Calculated properties

Calculations on C3 Hf1 N3 Ti5 (Cm) with GFN1-xTB (tight binding) yield a lowest optical-branch frequency at the BZ center (negative for an imaginary mode) of 121.7 cm^-1. Calculations on Ga1 Sb1 (R-3m) (at 2 GPa) with BLYP (remark: doubtful: it relaxed to a cell whose proportions differ from the given one's by over 8%) yield an electronic density of states near the Fermi level (within about 0.2 eV) of 0.597 states/eV per atom and a Fermi-surface average of vF of 10.10 10⁵ m/s. Calculations on icosahedral boron arsenide (B6As) with GGA-PBE yield a cell length a of 6.154 Å, a lattice parameter c of 11.92 Å, a D_calc of 3.562 g/cm^3 and a mean nearest-neighbour (NN) spacing of 1.790 Å. Experimentally, it has a = 6.142, c = 11.892 Å (hexagonal) and a density of 3.59 g/cm³ (boron carbide type, rhombohedral, 300 K, pycnometric). Calculations on Ba1 Cl1 Sb1 (Cc) with SevenNet-0+D3(BJ) (machine-learned potential) (remark: doubtful: it relaxed to a cell whose proportions differ from the given one's by over 8%; without LO-TO splitting) yield a highest-frequency Γ mode without LO–TO splitting of 174 cm^-1. With GGA-PBEsol, we obtain for Hg1 Te1 (P3_221) (remark: doubtful) an average ε∞ of 14.71 and a mean long-wavelength refractive index of 3.835. When Hg1 Te1 (F-43m) is measured, the refractive index is 3.7. When Hg1 Te1 (zincblende, F-43m) is measured, the electronic permittivity is 15 (300 K). With GGA-PBE, we obtain for Si2N2O (Imm2) a GH of 88.28 GPa, a Hill-averaged Young's modulus of 213.4 GPa, a polycrystalline Poisson's ratio ν (Hill average) of 0.209, a longitudinal wave velocity of the polycrystalline aggregate of 9.409 km/s and a shear sound speed (polycrystalline) of 5.708 km/s. Experiment gives Si2N2O (Cmc21) a shear modulus of 92 GPa (ceramic, hot-pressed), a Young's modulus of 220 GPa (ceramic, hot-pressed) and a Poisson's ratio of 0.2 (ceramic, hot-pressed). Calculations on an isolated sheet of Mo2 S3 Se1 with HSE03 yield a calculated direct band gap of 2.172 eV. With TASK, we obtain for Al1 As4 Ga2 In1 (Cm) a calculated direct band gap of 1.845 eV. Calculations on O6 Pb2 Sc1 Ta1 (Amm2) (+2% biaxial strain in the (001) plane) with HSE03 yield a calculated direct band gap of 3.758 eV. Calculations on Mo1 N2 Ti1 (P3m1) with PET-OMat-S (machine-learned potential) yield a C44 of 2.79 GPa and a polycrystalline Poisson's ratio ν (Hill average) of 0.458. With r²SCAN, we obtain for Ba1 C1 Na4 S1 (P-6m2) (remark: doubtful: it includes the strain energy of another functional's geometry) a formation energy per atom of 0.03 eV/atom. With GGA-PBE, we obtain for Ag1 Bi1 Li2 (Cmcm) a formation energy per atom of -0.34 eV/atom.